crystal	space group	case	functional	remark	result
rhombohedral ordered Sr0.75Ca0.25Al2	R3m	-	GGA-PBEsol	-	density of states within about 0.4 eV of the Fermi energy 0.544 states/eV per atom
tetragonal TaMoN	P4/nmm	Cr_{Mo}, 1 in 8	r2SCAN meta-GGA	-	density of states within about 0.4 eV of the Fermi energy 0.281 states/eV per atom
monoclinic Ir3Rh	C2/m	neutral Ir_{Rh}, 32-atom cell	HSE06 hybrid DFT	-	density of states within about 0.4 eV of the Fermi energy 0.786 states/eV per atom
tetragonal ordered La4As2.5P0.5	I-4	Sb_{As} (site 2 of 2), 10% Sb	TM	-	density of states within about 0.4 eV of the Fermi energy 0.822 states/eV per atom
hexagonal WRh3	P63/mmc	Cu_{W}, 1 in 6	HSE06 hybrid DFT	-	density of states within about 0.4 eV of the Fermi energy 0.575 states/eV per atom
AlB2-type HfB2	P6/mmm	Ta_{Hf}, 1 in 8	r2SCAN meta-GGA	-	density of states within about 0.4 eV of the Fermi energy 0.131 states/eV per atom
monoclinic Ca3Zn2Ga9	C2/m	Ta_{Ca} (12-fold site), 1 in 6	GGA-PBEsol	-	density of states within about 0.4 eV of the Fermi energy 0.323 states/eV per atom
hexagonal SrMgZn	P-6m2	Cd_{Zn}, 1 in 12	GGA-PBEsol	-	density of states within about 0.4 eV of the Fermi energy 0.763 states/eV per atom
tetragonal LaRhSn5	P4/mmm	neutral Rh_{La}, 28-atom cell	r2SCAN meta-GGA	-	density of states within about 0.4 eV of the Fermi energy 0.416 states/eV per atom
tetragonal TiAg2Al9	P4/mmm	Zn_{Ag}, 1 in 8	GGA-PBEsol	-	density of states within about 0.4 eV of the Fermi energy 0.407 states/eV per atom
Sc4Ni4Ga3Si	P2/m	-	HSE06 hybrid DFT	-	density of states within about 0.4 eV of the Fermi energy 0.469 states/eV per atom; excess enthalpy over a mechanical mixture of Imma ScNiGa and Imma ScNiSi -0.374 meV/atom
hexagonal MgB2	-	-	PBEsol+D3(BJ)	-	density of states within about 0.4 eV of the Fermi energy 0.225 states/eV per atom
trigonal Hf3TiS4Se4	P-3m1	neutral Hf_{i}, 36-atom cell	rVV10	-	density of states within about 0.4 eV of the Fermi energy 0.363 states/eV per atom
La4Pt3Zn	Pmm2	neutral Pt vacancy (site 3 of 3), 32-atom cell	SOGGA	-	density of states within about 0.4 eV of the Fermi energy 0.866 states/eV per atom
tetragonal Ti5Al11	P4mm	neutral Vac_{Al} (site 5 of 7), 32-atom cell	optB88-vdW	-	density of states within about 0.4 eV of the Fermi energy 0.511 states/eV per atom
cubic Ba2ScZrO6	Fm-3m	Ti_{Zr}, 1 in 4	r2SCAN+rVV10	doubtful	density of states within about 0.4 eV of the Fermi energy 0.543 states/eV per atom
tetragonal ordered Hf0.6Ti0.4N	I4/mmm	Ta_{Hf} (site 2 of 2), 1 in 15	r2SCAN+rVV10	-	density of states within about 0.4 eV of the Fermi energy 0.381 states/eV per atom
RuI3	P63/mcm	neutral I-on-Ru antisite, 24-atom cell	HSE06+D3(BJ)	-	density of states within about 0.4 eV of the Fermi energy 0.260 states/eV per atom
orthorhombic Sc5Sb4Se	Immm	neutral Sc_{i}, 30-atom cell	HSE06 hybrid DFT	-	density of states within about 0.4 eV of the Fermi energy 0.377 states/eV per atom
cubic BaPt4In	F-43m	-	rev-vdW-DF2	doubtful	density of states within about 0.4 eV of the Fermi energy 0.381 states/eV per atom
orthorhombic V2WSi6	C222	neutral antisite vanadium on the Si sublattice (10-fold site), 36-atom cell	vdW-DF2	-	density of states within about 0.4 eV of the Fermi energy 0.429 states/eV per atom
Ti6Ni7Al16	Fm-3m	Sn substituting for Al (12-fold site), 1 in 16	HSE06 hybrid DFT	-	density of states within about 0.4 eV of the Fermi energy 0.265 states/eV per atom
RuO2	Pa-3	Be substituting for Ru, 1 in 8	r2SCAN meta-GGA	-	density of states within about 0.4 eV of the Fermi energy 0.514 states/eV per atom
Nb3Mo13	Amm2	neutral C interstitial, 32-atom cell	r2SCAN meta-GGA	-	density of states within about 0.4 eV of the Fermi energy 0.550 states/eV per atom
tetragonal Au5Ag	P4/mmm	-	GGA-PBEsol	-	density of states within about 0.4 eV of the Fermi energy 0.299 states/eV per atom
tetragonal La4Ru4SnGeSi2	I4mm	-	HSE06 hybrid DFT	-	density of states within about 0.4 eV of the Fermi energy 0.578 states/eV per atom; isotropic shear modulus μ (Hill approximation) 41.01 GPa; Young's modulus (Voigt–Reuss–Hill average) 103.2 GPa; ω_max(Γ) of the simulation cell 341.9 cm^-1; excess enthalpy over a mechanical mixture of P4mm La2Ru2GeSi and P4mm La2Ru2SnSi 9.015 meV/atom; ν_H 0.258
monoclinic Au3InSbBi	P21/m	neutral Vac_{Sb}, 24-atom cell	HSE03	-	density of states within about 0.4 eV of the Fermi energy 0.379 states/eV per atom
cubic KB6	Pm-3m	Cl_{B}, 1 in 24	GGA-PBEsol	-	density of states within about 0.4 eV of the Fermi energy 0.101 states/eV per atom
MoCuAl2	Cmmm	-	HSE06 hybrid DFT	-	density of states within about 0.4 eV of the Fermi energy 0.291 states/eV per atom
hexagonal V4C2PS	P-6m2	-	HSE06 hybrid DFT	-	density of states within about 0.4 eV of the Fermi energy 0.394 states/eV per atom
tetragonal NbPd14Zn	P4/mmm	neutral Vac_{Pd} (site 3 of 5), 32-atom cell	r2SCAN+D3(BJ)-ATM	-	density of states within about 0.4 eV of the Fermi energy 0.939 states/eV per atom
V2GaC MAX phase	-	Ir_{Ga}, 12.5% Ir	DFT-LDA	-	density of states within about 0.4 eV of the Fermi energy 0.535 states/eV per atom